Computed values

| Crystal | Symmetry | Case | Theory | Remark | Result |
|---|---|---|---|---|---|
| wurtzite GaN | P63mc | Al on Ga's site next to interstitial F, in its lowest form at each charge | DD-r2SCAN | not checked against measurements | relaxation volume (charge -1, Fermi level at the valence band top) 6.1 Å³; relaxation volume (charge -1, Fermi level at the conduction band bottom) 0.1 Å³; slope of the formation energy with tensile biaxial strain in the (001) plane (charge -1, Fermi level at the valence band top) -84 meV/%; slope of the formation energy with tensile strain under uniaxial stress along [100] (charge -1, Fermi level at the valence band top, minimum over orientations) -39 meV/%; slope of the formation energy with tensile strain under uniaxial stress along [100] (charge -1, Fermi level at the valence band top, maximum over orientations) -23 meV/% |
| ordered Hf₀.₅Zr₀.₅O₂ | Pc, #7 | Na at an interstitial site (Naᵢ), an ordered alloy, in the lowest form on its migration path | r²SCAN | a rival form or path lies close; not checked against measurements | relaxation volume (charge +1, Fermi level at the valence band top) 11.7 Å³; relaxation volume (charge +1, Fermi level at the conduction band bottom) 13.8 Å³ |
| rocksalt TiC | - | Ir atom occupying a Ti lattice site (Ir_{Ti}) | RPBE | not checked against measurements | relaxation volume -0.6 Å³; slope of the formation energy with tensile biaxial strain in the (001) plane 13 meV/%; slope of the formation energy with tensile strain under uniaxial stress along [100] 5 meV/% |
| monoclinic HfO2 | P21/c | Se on O's site, in its lowest form at each charge | DD-r2SCAN | not checked against measurements | relaxation volume (charge 0) 5.5 Å³; slope of the formation energy with tensile biaxial strain in the (001) plane (charge 0) -360 meV/%; slope of the formation energy with tensile strain under uniaxial stress along [100] (charge 0) -26 meV/% |
| beta-Si₃N₄ | - | H at an interstitial site (Hᵢ), in the lowest form on its migration path | r²SCAN | not checked against measurements | relaxation volume (charge -1, Fermi level at the valence band top) 4.4 Å³; relaxation volume (charge -1, Fermi level at the conduction band bottom) 2.1 Å³ |
| AlIr | Pm3̄m, #221 | Cl at a vacancy trap on the Ir sublattice, Cl next to 8 Al and 1 Ir | r²SCAN | the real crystal is probably full of vacancies, unlike this ideal one; rough, from a coarse k-mesh | relaxation volume 7.2 Å³ |
| c-Si | - | B-Li pair (B_{Si}–Liᵢ), in its lowest form at each charge | HSE | - | relaxation volume (charge 0) -11.7 Å³; slope of the formation energy with tensile biaxial strain in the (001) plane (charge 0) 90 meV/%; slope of the formation energy with tensile strain under uniaxial stress along [110] (charge 0, minimum over orientations) 35 meV/%; slope of the formation energy with tensile strain under uniaxial stress along [110] (charge 0, maximum over orientations) 50 meV/% |
| cubic In₂O₃ | - | Ge at an interstitial site (Geᵢ), in the lowest form on its migration path | HSE | a rival form or path lies close; not checked against measurements | relaxation volume (charge +2, Fermi level at the valence band top) 16.8 Å³; relaxation volume (charge +2, Fermi level at the conduction band bottom) 28.7 Å³ |